Computed values

1T-zirconium disulfide | DFT (r2SCAN) | density: 3.59 g/cm³ | energy above competing phases: -62 meV/atom | cohesive energy: 5.66 eV/atom [lab value: density = 3.78 g/cm³, cohesive energy = 5.98 eV per atom (heats of formation)]
HfTi2Sb (I-4, no. 82) | DFT (r2SCAN) | spin polarisation of the current, negative for the minority spin: 0.0 % | lowest plasma frequency of any direction: 1.00 eV | highest plasma frequency of any direction: 1.83 eV | resistivity times mean free path: 42.9 10⁻¹⁶ Ω m² | resistivity times mean free path, along the best axis: 25.5 10⁻¹⁶ Ω m² | resistivity times mean free path, along the worst axis: 65.2 10⁻¹⁶ Ω m²
lithium barium fluoride (Pm-3m, no. 221) | a symmetry test for piezoelectricity | size of the longitudinal piezoelectric coefficient d along c: 0.0 pC/N | largest coupling of a longitudinal thickness vibration: 0.0 % | largest longitudinal piezoelectric strain coefficient: 0.0 pC/N | largest longitudinal piezoelectric stress coefficient: 0.00 C/m² | largest transverse coefficient e31,f of a clamped film: 0.00 C/m² | largest longitudinal piezoelectric voltage coefficient: 0 mV m/N
ZnAlPS (R3m, no. 160) | DFT (r2SCAN) | density: 3.22 g/cm³ | energy above competing phases: -6 meV/atom | cohesive energy: 3.72 eV/atom